First-principles data

When an O atom (bonded to 4 In; 3.41 Å from the defect) at an O vacancy (charge +2; the missing O was bonded to 4 In; nearest metals In at 2.3 Å, In at 2.3 Å, In at 2.5 Å, In at 2.6 Å and Ga at 3.7 Å) in amorphous In-Ga-Zn oxide (In:Ga:Zn = 4:1:1) is calculated with r²SCAN (remark: not checked against measurements; a learned potential made the glass; without the cell's charged background, about 0.2 eV higher per unit of positive charge; with the core hole its sign may differ), the O 1s BE shift (initial state only) vs. mean O BE of the defect-free film is -0.23 eV and the O 1s BE shift (initial state only, same atom, defective minus pristine) is 0.23 eV.
When an O atom (bonded to 1 In and 2 Ga; 3.31 Å from the defect) at an O vacancy holding one H (charge +1; as H on metal; the missing O was bonded to 1 In, 1 Ga and 1 Zn; nearest metals Ga at 1.7 Å, Zn at 1.9 Å, In at 2.9 Å, Zn at 3.5 Å and Ga at 3.5 Å) in amorphous mixed oxide of indium, gallium and zinc in the atomic proportions 1:2:1 is calculated with r²SCAN (remark: not checked against measurements; a learned potential made the glass; includes a lasting rearrangement of the glass; without the cell's charged background, about 0.2 eV higher per unit of positive charge; with the core hole its sign may differ), the O 1s BE shift (initial state only) vs. mean O BE of the defect-free film is -0.20 eV and the O 1s BE shift (initial state only, same atom, defective minus pristine) is -0.13 eV.
We ran r²SCAN on an O atom (bonded to 2 In and 1 Ga; 2.81 Å from the defect) at an O vacancy holding one H (charge +1; as H on metal; the missing O was bonded to 2 Ga and 2 Zn; nearest metals Ga at 1.8 Å, Ga at 1.9 Å, Zn at 2.6 Å, Zn at 3.3 Å and Zn at 3.6 Å) in amorphous InGaZnO4 of low density (5.24 g/cm³) (remark: not checked against measurements; a learned potential made the glass; without the cell's charged background, about 0.2 eV higher per unit of positive charge; with the core hole its sign may differ) and found that its O 1s BE shift (initial state only) vs. mean O BE of the defect-free film is 0.08 eV and its O 1s BE shift (initial state only, same atom, defective minus pristine) is 0.12 eV.
We ran r²SCAN on an O atom (bonded to 1 In and 3 Zn; 3.89 Å from the defect) at interstitial H (charge +1; as a hydroxyl; nearest metals Zn at 2.3 Å, In at 2.4 Å, In at 2.5 Å, Zn at 2.6 Å and In at 3.0 Å) in amorphous In-Ga-Zn oxide (In:Ga:Zn = 5:1:6) (remark: not checked against measurements; a learned potential made the glass; without the cell's charged background, about 0.2 eV higher per unit of positive charge; with the core hole its sign may differ) and found that its O 1s BE shift (initial state only) vs. mean O BE of the defect-free film is 0.05 eV and its O 1s BE shift (initial state only, same atom, defective minus pristine) is 0.07 eV.
We ran r²SCAN on an O atom (neighbours Ga at 1.84 Å (which has 4 O), Zn at 1.92 Å (4 O), Zn at 1.98 Å (4 O); 2.78 Å from the defect) at interstitial H (charge -1; as H on metal; nearest metals Zn at 1.6 Å, Ga at 2.6 Å, Ga at 2.7 Å, Ga at 3.1 Å and Ga at 3.1 Å) in amorphous mixed oxide of indium, gallium and zinc in the atomic proportions 2:3:1 (remark: not checked against measurements; a learned potential made the glass; usually not the lowest form at this charge; without the cell's charged background, about 0.2 eV higher per unit of positive charge; with the core hole its sign may differ) and found that its O 1s BE shift (initial state only) vs. mean O BE of the defect-free film is -0.02 eV and its O 1s BE shift (initial state only, same atom, defective minus pristine) is -0.64 eV.
We ran r²SCAN on an O atom (bonded to 3 In; 2.91 Å from the defect) at an O vacancy holding one H (charge +1; as H on metal; the missing O was bonded to 4 In; nearest metals In at 2.2 Å, In at 2.3 Å, In at 2.5 Å, In at 2.7 Å and Zn at 2.9 Å) in amorphous In-Zn mixed oxide with a molar In-to-Zn ratio of 5:1 (remark: not checked against measurements; a learned potential made the glass; without the cell's charged background, about 0.2 eV higher per unit of positive charge; with the core hole its sign may differ) and found that its O 1s BE shift (initial state only) vs. mean O BE of the defect-free film is -0.54 eV and its O 1s BE shift (initial state only, same atom, defective minus pristine) is 0.01 eV.
When an O atom (bonded to 2 Ga and 1 Zn; 3.37 Å from the defect) at interstitial H (charge -1; as a hydroxyl; nearest metals Ga at 2.4 Å, Zn at 2.6 Å, In at 2.8 Å, In at 2.9 Å and Ga at 3.2 Å) in amorphous mixed oxide of indium, gallium and zinc in the atomic proportions 1:4:1 is calculated with r²SCAN (remark: not checked against measurements; a learned potential made the glass; metals trap two of the electrons, and in HSE06 such forms are almost never as stable as charge +1; without the cell's charged background, about 0.2 eV higher per unit of positive charge; with the core hole its sign may differ), the O 1s BE shift (initial state only) vs. mean O BE of the defect-free film is -0.34 eV and the O 1s BE shift (initial state only, same atom, defective minus pristine) is 0.07 eV.
We ran r²SCAN on an O atom (bonded to 4 Zn; 3.73 Å from the defect) at an O vacancy (charge +2; the missing O was bonded to 4 Zn; nearest metals Zn at 1.7 Å, Zn at 2.1 Å, Zn at 2.9 Å, Zn at 2.9 Å and Zn at 3.0 Å) in amorphous In-Zn mixed oxide with a molar In-to-Zn ratio of 1:5 (remark: not checked against measurements; a learned potential made the glass; without the cell's charged background, about 0.2 eV higher per unit of positive charge; with the core hole its sign may differ) and found that its O 1s BE shift (initial state only) vs. mean O BE of the defect-free film is -0.29 eV and its O 1s BE shift (initial state only, same atom, defective minus pristine) is -0.36 eV.